Compound & Space group & System & lab value & Theory & Remark & Result \\
\hline
paracelsian-type Ga₂SrSi₂O₈ & - & F atom occupying an O lattice site, crystallographic site 4e, x/a = 0.27, y/b = 0.64, z/c = 0.01 & - & r²SCAN with HSE06 band edges & - & zero-phonon line (ZPL) for hole capture at q = -1 4.02 eV; lattice relaxation energy for hole capture by the -1 charge state 2.81 eV; ⟨ħω⟩ (h⁺ capture, initial q = -1) 35 meV; S (Huang–Rhys, lower bound) for h⁺ capture at q = -1 81.0; classical nonradiative hole-trapping barrier (defect charge -1 before capture) 0.13 eV; emission peak energy for radiative hole capture in charge state -1 1.21 eV \\
LaMg2NbN4 & Pmn21 & Zr on La's site & - & r²SCAN with HSE06 band edges & further charges may be stable & zero-phonon line (ZPL) for hole capture at q = 0 2.91 eV; lattice relaxation energy for hole capture by the 0 charge state 0.74 eV; ⟨ħω⟩ (h⁺ capture, initial q = 0) 57 meV; S (Huang–Rhys, lower bound) for h⁺ capture at q = 0 13.0; classical nonradiative hole-trapping barrier (defect charge 0 before capture) 1.57 eV; emission peak energy for radiative hole capture in charge state 0 2.16 eV \\
SnCd₂SiP₄(101) surface & I4̄, #82 & a half layer of P termination above Cd, from the bulk band edges & - & DFT (r2SCAN) & - & IP 5.59 eV \\
magnesium thioaluminate (MgAl₂S₄) & R3̄m, #166 & Sc atom occupying a Mg lattice site, under the most favorable growth conditions for the defect & - & r²SCAN+rVV10 with HSE06 band edges & - & formation energy (E_F = E_g/2) -0.56 eV \\
rock salt zirconium mononitride(111) surface & - & a half layer of Zr termination above N & ZrN (Fm-3m): work function 3.9 eV & DFT (r2SCAN) & - & work function Φ 3.85 eV \\
barium trimolybdate (BaMo₃O₁₀) & P2₁/c, #14 & Ba vacancy hopping, ion charge: 2, path: the easiest & - & HSE06 on a learned potential's paths & - & activation barrier for hopping 1.86 eV \\
Be₂Mn(101̄0) surface & P6₃/mmc, #194 & a half layer of Mn₂Be termination above Mn₂Be & - & DFT (r2SCAN) & - & work function Φ 4.40 eV \\
ordered AgTe₀.₅S₁.₅ & Cc, #9 & Te on the Ag site, 4a position (0.0, 0.28, 0.46), optimal growth conditions for forming this defect & - & r²SCAN with HSE06 band edges & further charges may be stable & formation energy (E_F = E_g/2) 1.24 eV \\
tetragonal strontium titanium oxide & - & Sᵢ migration, q=+2 & - & hybrid DFT (HSE06) & - & energy barrier for three-dimensional migration 1.11 eV \\
Au₂AgPd(001) surface & P4/mmm, #123 & 2 Au termination above PdAg & - & DFT (r2SCAN) & - & work function Φ 5.06 eV \\
orthorhombic IrV(010) surface & - & a half layer of V termination above Ir & - & DFT (r2SCAN) & - & direction-averaged surface stress (tensile positive) 1.5 N/m \\
C₈H₁₄ClGaN₆S₂ & P1̄, #2 & N monovacancy, Wyckoff position 2i (0.2, 0.93, 0.91), chemical potentials set by the decomposition products & - & r²SCAN+rVV10 with HSE06 band edges & - & formation energy (E_F = E_g/2) 0.46 eV \\
manganese bismuth telluride (Bi₂MnTe₄) & R3̄m, #166 & - & - & hybrid DFT (HSE06) & - & computed bandgap in the monolayer limit 1.40 eV \\
Zr2Si0.25Ni0.75 & I4/mcm & random alloy & - & DFT (r2SCAN) & - & average Zr–Si nearest-neighbor distance 2.80 Å; average Zr–Ni nearest-neighbor distance 2.77 Å; average NN distance d(Si–Si) 2.77 Å; average Si–Ni nearest-neighbor distance 2.62 Å; average NN distance d(Ni–Ni) 2.58 Å \\
AlNbO4 & P2/c & (011) surface, ending in O over Al & - & DFT (r2SCAN) & - & surface energy σ 1.24 J/m2 \\
Sn3TeSe8 & R-3m & interstitial H, in the growth that favours it most & - & r²SCAN+rVV10 with HSE06 band edges & - & formation energy (E_F = E_g/2) 0.95 eV \\
Al₃YN₄ & Cm, #8 & Ni interstitial defect, under the most favorable growth conditions for the defect & - & r²SCAN with HSE06 band edges & further charges may be stable & formation energy (E_F = E_g/2) 1.92 eV \\
Rb₂Ga₂O₇B₂(010) surface & P2₁/c, #14 & O termination above 2 O & - & DFT (r2SCAN) & - & E − E_VBM of occupied surface states 1.72 eV; direction-averaged surface stress (tensile positive) -0.1 N/m \\
Bi₄Au₃Sm₃ & I4̄3d, #220 & Au on the Sm site, under the most favorable growth conditions for the defect & - & r²SCAN+rVV10 with HSE06 band edges & further charges may be stable & formation energy (E_F = E_g/2) 1.67 eV \\
alpha-zinc orthosilicate(101̄1) surface & - & O (out of 3 O) termination above Zn, Si, O, Zn (out of ZnO) and 2 O, from the bulk band edges & - & hybrid DFT (HSE06) & - & electron affinity (EA) 3.94 eV \\
Ca5Bi3F & I4/mcm & interstitial H, in the growth that favours it most & - & r²SCAN+rVV10 with HSE06 band edges & - & formation energy (E_F = E_g/2) 0.59 eV \\
Zn₂Cu₂Ca₃As₄ & P3̄m1, #164 & H interstitial defect, under the most favorable growth conditions for the defect & - & r²SCAN with HSE06 band edges & - & formation energy at the VBM for charge state +1 1.95 eV; formation energy at the VBM for charge state 0 1.25 eV; formation energy at the VBM for charge state -1 1.26 eV \\
AlZnLa₃S₇ & P6₃, #173 & Cr atom occupying a Zn lattice site & - & r²SCAN with HSE06 band edges & further charges may be stable & free-to-bound emission linewidth at room temperature (hole capture in charge state -1) 0.47 eV \\
Cd₂Mg₂TeSe₃ & C2, #5 & Se monovacancy, 4c site (0.25, 0.24, 0.26), most favorable growth conditions for this defect & - & r²SCAN+rVV10 with HSE06 band edges & further charges may be stable & formation energy (E_F = E_g/2) 1.94 eV \\
wurtzite boron monophosphide & - & Si atom occupying a P lattice site & - & r²SCAN with HSE06 band edges & - & (-/0) defect level above the top of the valence band 0.08 eV; (-/0) defect level below the bottom of the conduction band 1.63 eV \\
rock salt magnesia & - & Nᵢ migration, q=-1 & - & CCSD(T) embedded in RPA+ & this method missed its lab check & migration barrier in all three dimensions 1.35 eV \\
PtFeSb₆ & C2/m, #12 & Sbᵢ migration, path: the easiest & - & r²SCAN+rVV10 on a learned potential's paths & - & activation barrier for hopping 1.23 eV \\
ZrCuNaS₃ & Cmcm, #63 & - & - & r²SCAN with HSE06 band edges & only lower bounds & p-type pinning level above the valence band edge 0.00 eV; n-type doping limit below the CBM 0.09 eV \\
SnLi₂Cl₆ & P3̄1m, #162 & - & - & r²SCAN+rVV10 & - & energy cost of exfoliation per unit area (ΔE_exf) 10.6 meV Å⁻²; exfoliation energy per atom 40 meV atom⁻¹; exfoliation energy for a more favorable stacking order 11.2 meV Å⁻²; monolayer ionization energy 8.49 eV \\
α-quartz silicon dioxide & - & complex of an As atom occupying a Si lattice site and a Ga atom occupying a Si lattice site & - & hybrid DFT (HSE06) & - & complex binding energy (p-type limit, E_F = E_v, isolated defects minus complex) 0.33 eV; complex binding energy (E_F = E_v + E_g/2, isolated defects minus complex) 1.38 eV; complex binding energy (n-type limit, E_F = E_c, isolated defects minus complex) -0.84 eV; complex binding energy (neutral defects, isolated defects minus complex) 4.44 eV \\
Bi₂Pd₃S₂(110) surface & I2₁3, #199 & S termination above Pd & - & DFT (r2SCAN) & - & work function Φ 4.54 eV \\
C₅H₁₀ErNO₈(001) surface & P2₁, #4 & HO (out of CHO) termination above H, C (out of CHO) and H, from the bulk band edges & - & hybrid DFT (HSE06) & 4f levels left out & electron affinity (EA) 1.38 eV \\